Cs3Bi (Fm-3m); DFT-LDA; shear modulus (Hill average): 6.98 GPa; Young's modulus (Hill average): 18.15 GPa; elastic constant C11: 18.62 GPa; elastic constant C12: 13.48 GPa; elastic constant C44: 13.25 GPa
CoZnOS (#156), +2.4% biaxial strain in the (0001) plane, other dimensions held; GGA-PBE; calculated band gap: 0.00 eV
tetragonal Be₁₂Ti, +2.25% biaxial strain in the (100) plane; GGA-PBE; calculated band gap: 0.00 eV
Ti4Co7Al6 (Im-3m); GGA-PBEsol; volume: 12.9 Å³ per atom
NbWNiSi6 (I4mm), on the lattice of NbWMoSi6; GGA-PBE; density of states within about 0.2 eV of the Fermi level: 0.283 states/eV per atom
Hg₂Zn₄Se₃Te₃ (#156); DFT-LDA; lowest optical phonon at the zone centre (negative if imaginary): 17.21 cm⁻¹
InB₂N₃ (#36); PBE+D4; calculated band gap: 0.89 eV
Cu2O (Pn-3m), +2.4% biaxial strain in the (110) plane, other dimensions held; rigid-ion Morse (force field) (remark: without LO-TO splitting); top optical phonon: 613 cm⁻¹ [experimental value: unstrained Cu2O (Pn-3m): highest zone-centre phonon = 79 meV (Γ4- (Γ15-) mode)]